DFT results

Zn16RhSc2 (space group R3m) / DFT-r2SCAN / σ_abs/V for a small spherical nanoparticle in water at λ = 400–700 nm 13 μm²/μm³ / σ_abs/V for a small spherical nanoparticle in water at λ = 700–1350 nm 4.8 μm²/μm³
Sr3Mg2Au3In (space group Amm2) / DFT-r2SCAN / V/N 26.4 Å3/atom
C14H12ClNO3 (space group P-1) / r2SCAN + SOC / valence-band spin splitting Δv 0.00 meV / valence-band spin-splitting constant 0.00 eV Å / conduction band spin-splitting energy 0.00 meV / conduction-band spin-splitting coefficient α 0.00 eV Å
Hf6ON (space group R-3) / DFT-r2SCAN / absolute value of eQV_zz/h at the oxygen nucleus 0.073 MHz / highest O NQR frequency 0.022 MHz / nitrogen electric field gradient (Vzz) -0.28 ×10²¹ V/m² / asymmetry parameter of the electric field gradient at N 0.00 / absolute value of eQV_zz/h at the nitrogen nucleus 0.139 MHz / highest N NQR frequency 0.104 MHz
CdNa2SiO4 (space group I-4) / DFT-r2SCAN / E_f -2.21 eV atom⁻¹
PaSc2Na3Se6 (space group C2/m) / DFT-r2SCAN / nearest-neighbour bond length d(Sc–Se) 2.76 Å / nearest-neighbour bond length d(Pa–Se) 2.87 Å / nearest-neighbour bond length d(Na–Se) 2.93 Å
GaPtMg2O6 (space group R3) / DFT-r2SCAN / B/G 2.30 / longitudinal elastic wave velocity (vl) 6.73 km/s / speed of sound (transverse waves) 3.53 km/s / Debye sound velocity vD 3.94 km/s / Debye temperature θD 541 K / κph,min 1.6 W/mK
TaP2O7 (space group P2_1) / DFT-r2SCAN / linear pressure coefficient of Eg 37.4 meV/GPa / calculated V(dE_g/dV) -1.83 eV / calculated aV (lowest direct gap) -1.83 eV / fractional change in magnetic moment per fractional change in volume -0.02 / bulk modulus −V(∂P/∂V) 49.1 GPa